Calculated properties

As substituting for Si at the Σ3 (111)[1-10] symmetric tilt grain boundary in diamond-cubic Si, substituting on the most open Si site, charge +1, one solute atom per 1.16 nm²; DFT (r2SCAN) (remark: not checked against measurements; no finite-size charge correction); segregation energy from a substitutional site in bulk Si (negative if bound): -0.02 eV